DFT results

| Compound | Space group | Case | Method | Formation energy [eV per atom] |
|---|---|---|---|---|
| W2CrB6 | Cmcm | no spin | PBE | -0.31 |
| LuAgSe2 | P-421m, no. 113 | - | r2SCAN+rVV10 | -1.36 |
| BaVF4 | Cmc21, no. 36 | - | r2SCAN | -3.62 |
| WPt3 | P63/mmc, no. 194 | - | PBE | -0.22 |
| Hf3Te2 | I4/mmm, no. 139 | - | r2SCAN+rVV10 | -0.71 |
| HfZrO | P3m1, no. 156 | - | r2SCAN | -1.91 |
| Au5In | P6322 | - | r2SCAN | -0.10 |
| Fe2TiCl6 | C2/m, no. 12 | - | r2SCAN+U+rVV10 | -1.44 |